First-principles data

At the PET-OMat-S (machine-learned potential) level, RbCrI3 in No. 12 shows a formation energy of -0.89 eV atom⁻¹.

At the PET-OMAD-S (machine-learned potential) level, Y2Ga4ScAlN8 in No. 38 shows a formation energy of -0.99 eV atom⁻¹.

At the PBEsol level, Ca2Cu4Ga3Si in No. 115 shows a formation energy of -0.33 eV atom⁻¹.

According to PBEsol, Sr2PbZr3F18 in No. 71 has a formation energy of -3.65 eV atom⁻¹.